Within r2SCAN+rVV10, ZrV2S5Te in P3m1 (lattice fixed to that of V2MoS5Te) is found to have a calculated band gap of 0.0 eV.

Within WC, ordered Sn0.2Si0.8C in I-4 (remark: doubtful: it includes the strain energy of another functional's geometry) is found to have an energy of formation of 0.0 eV per atom.

Within r2SCAN+rVV10, Lu2BrClI4 in Pm is found to have a mean electron mass of 0.83 electron masses.

Within HSE06, ordered Sc0.25In0.25Al0.5N in C2/m is found to have a volume of 10 Å³ per atom.

the strontium zinc sulfide Sr4ZnS5 in I4/mmm was studied in HSE06, where its elastic Debye temperature equals 332.2 K.

intermetallic MoAl2Cu in Pmmm (lattice fixed to that of MoPt2Cu) was studied in r²SCAN, where its mean distance to the nearest neighbour equals 2.700 Å and its mean distance from the Al site to its 12 nearest neighbours equals 2.729 Å.

Ga7P3As2Sb2 in R3m was studied in GGA-PBEsol, where its bulk modulus equals 67 GPa.

Within r2SCAN+D3(BJ), 1T-vanadium diselenide is found to have a density of states within about 0.2 eV of the Fermi level of 0.519 states/eV per atom, a mean Fermi velocity of 1.786 10⁵ m/s, a spin polarisation near the Fermi level of 83.82 % and a largest spin moment on one atom of 1.300 μB.

scheelite-type barium tungstate was studied in optB88-vdW, where its volume equals 17 Å³ per atom.

intermetallic PtFe2 in Fm-3m was studied in HSE12s, where its volume equals 18 Å³ per atom.

Mg4ZnS5 in I-4m2 was studied in PBE0, where its calculated smallest direct gap equals 4.835 eV.

Within PET-OMat-S (machine-learned potential), SrPtGaSn2 in Fmm2 is found to have a highest zone-centre vibration of the computed cell of 201.4 cm⁻¹.